DFT results

r2SCAN run on beryllium selenate (BeSeO₄) in I4̄ finished: bulk modulus B0 = 34 GPa
r2SCAN+U run on MnMgF₆ in R3̄ finished: bulk modulus B0 = 32 GPa